First-principles data

r²SCAN+rVV10 on rescaled rev-vdW-DF2 geometries gives one In atom filling a single Si vacancy 3.4 Å beneath the Si/Ti-terminated (210) facet of TiSi (b < c < a setting) (remark: the same calculation in rev-vdW-DF2 missed its lab check on pure metals) an E_form(In_Si) with respect to InH3(g) − 3/2 H2(g) and solid Si of 0.39 eV and an E_segr from a like site at 5.0 Å depth to this site (negative if exothermic) of 0.15 eV.
DFT-r2SCAN gives Si_Zr in a-ZrB2 (site-averaged) (remark: not checked against measurements; a learned potential made the glass) an energy of substitution with Si and Zr chemical potentials taken from the bulk elements of 3.02 eV.
DFT-r2SCAN gives Pt_Nb in a-NbN (site-averaged) (remark: not checked against measurements; a learned potential made the glass) an energy of substitution with Pt and Nb chemical potentials taken from the bulk elements of 2.20 eV.
rev-vdW-DF2 predicts that Sn in place of one Si atom 0.5 Å below the Si/Ti-terminated C54-TiSi2(131) surface (axes a < b < c) (remark: this method missed its lab check on pure metals) has an impurity formation energy E_form for Sn in place of Si, relative to the elemental solids α-Sn and Si of 0.34 eV and an E_segr from a like site at 4.6 Å depth to this site (negative if exothermic) of -0.95 eV.
rev-vdW-DF2 gives sulfur replacing one ruthenium atom in the topmost atomic plane of the aluminum/ruthenium-terminated (110) surface of RuAl (S moves off-site on relaxation) (remark: this method missed its lab check on pure metals; metastable, as the impurity lies lower away from the site) a substitution energy of S for Ru (S referenced to gas-phase H2S minus H2, Ru to solid Ru) of -1.28 eV and an E_segr from a like site at 4.2 Å depth to this site (negative if exothermic) of -2.51 eV.
rev-vdW-DF2 gives the H_Rh defect 2.3 Å beneath the Al/Rh-terminated (110) surface of RhAl (H at the side of the vacancy, vacancy formation included) (remark: this method missed its lab check on pure metals) a H-for-Rh substitution energy vs. ½ H2(g) and bulk Rh of 2.32 eV and an E_segr from a like site at 4.3 Å depth to this site (negative if exothermic) of -0.38 eV.
RPBE on rescaled rev-vdW-DF2 geometries predicts that Zn in place of one Mo atom 0.1 Å below the Mo/Si-terminated tetragonal MoSi2(110) surface (remark: the same calculation in rev-vdW-DF2 missed its lab check on pure metals) has an E_f(Zn_Mo) with respect to solid Zn and Mo of 0.96 eV and an E_segr from a like site at 4.6 Å depth to this site (negative if exothermic) of -2.71 eV.
rev-vdW-DF2 predicts that B substituting for one Ni atom at a depth of 4.3 Å in Al-terminated NiAl(100) (remark: this method missed its lab check on pure metals; the clean slab may be magnetic) has an E_f(B_Ni) vs. BH3(g) − 3/2 H2(g) and FM solid Ni of 1.76 eV.